1. BiPO4 (Cmcm), (001) surface, 14.4 Å film: r²SCAN ionization potential 7.51 eV
2. rhombohedral Ag$_3$Al$_4$ (R3m, rhombohedral), (11$\bar{2}$0) facet, 5.8 Å thick film: PBEsol work function 4.23 eV
3. ReSTe (F-43m), (001) surface, 10.0 Å film: PBE work function 4.58 eV
4. rhombohedral InSbTe$_3$ (R3m, rhombohedral), atomically thin sheet, 1-layer slab: vdW-DF2 (remark: doubtful) electron affinity 5.09 eV
5. AuCu3-type YIn$_3$ (Pm$\bar{3}$m, cubic), neutral indium vacancy, 32-atom host supercell: r²SCAN (remark: doubtful) density of states within about 0.4 eV of the Fermi level 0.406 states/eV per atom
6. Hf3ZrC3N (Pmmm), neutral C vacancy (next to 6 Hf), 32-atom cell, from the pure elements: revTPSS (remark: doubtful: it includes the strain energy of another functional's geometry) formation energy 2.05 eV
7. tetragonal CaCo$_2$As$_2$ (I4/mmm, tetragonal), (101) facet, 11.0 Å thick film: LDA (remark: doubtful) work function 4.80 eV
8. fluorite-type lutetium dihydride (Fm$\bar{3}$m, cubic), neutral hydrogen vacancy, 24-atom host supercell: PBE density of states within about 0.4 eV of the Fermi level 0.234 states/eV per atom
9. tetragonal Rb$_3$K$_3$Au$_2$O$_2$ (P$\bar{4}$m2, tetragonal): HSE06@PBE calculated widest gap near the Fermi level 1.523 eV, calculated gap between filled and empty levels 1.523 eV
10. cubic PtCdPb (F$\bar{4}$3m, cubic), (110) facet, 9.2 Å thick film: PBEsol calculated band gap 0.00 eV
11. Cu2AlGaS4 (I-4): SCAN (remark: doubtful: it includes the strain energy of another functional's geometry) formation energy -0.84 eV per atom
12. orthorhombic calcium chloride (Pnnm, orthorhombic), (010) facet, 13.0 Å thick film: HSE06@PBE electron affinity 2.10 eV
13. orthorhombic MgZnTe$_2$ (Pmn2$_1$, orthorhombic): PW91 volume 32.5 Å³ per atom
14. orthorhombic titanium orthosilicate (Cmmm, orthorhombic), (010) facet, 9.5 Å thick film: PBEsol ionization potential 7.38 eV
15. tetragonal PtPd$_2$ (I4/mmm, tetragonal): PBEsol density of states within about 0.2 eV of the Fermi level 2.101 states/eV per atom, mean Fermi velocity 2.878 10⁵ m/s
16. cubic Y$_4$BiSb$_3$ (Pm$\bar{3}$m, cubic): PBE formation energy -1.11 eV per atom